Simulation summary

compound	symmetry	system	method	electronic DOS in a window of about ±0.2 eV centered on the Fermi energy [states/eV per atom]	strain energy per atom [meV per atom]	uniaxial tensile stress (negative in compression) [GPa]
PdCu2	C2/m	+2.4% axial strain in the [100] direction	HSE06	0.225	2.056	2.056